[HSE06 hybrid DFT] Ga27As25N2 [No. 1]: calculated band gap with spin-orbit coupling = 0.78 eV
[HSEsol] Ag8PbCd3Zn12Ga8S32 [No. 1]: calculated band gap with spin-orbit coupling = 2.13 eV, density = 4.67 g/cm³, energy above competing phases = 21 meV/atom